Compound & Space group & System & Method & Volume [Å³/atom] \\
\hline
In2AlSb3 & Cm & Cm order with 39% unlike pairs & PET-OMat-S (machine-learned potential) & 34.3 \\
Mg4Zn3O7 & No. 160 & under 4 GPa pressure & rigid-ion Morse (force field) & 9.1 \\